crystal, case, theory, remark, energy required to desorb both gaseous products [eV]
"hydroxylated bixbyite In2O3(111), with 3.4 bridging OH per nm²", "etch step *In + *OH + HCl(g) + H2O(g) → *In-Cl + H2O(g) + H2O(g) (HCl turning OH into H2O, with H2O as the proton's relay), 1.78 nm² cell", r2SCAN+rVV10, not checked against measurements; includes a rearrangement after desorption, 1.61
H/Ge(111) at a coverage of one H on every top-layer Ge atom, "etch step (*Ge)GeF3 + HF(g) + HF(g) → *GeH + GeF4(g) + HF(g) (HF breaking the last Ge-Ge back bond, with a second HF as the proton's relay; once the site has reacted with 2 HF), periodic slab with a lateral area of 1.25 nm²", HSE06-D3(BJ)//r2SCAN+rVV10, not checked against measurements; a better way to the gas may need less; may include the relief of strain in an etched pit; other bonds change too; the product probably lies well above its usual form, 0.50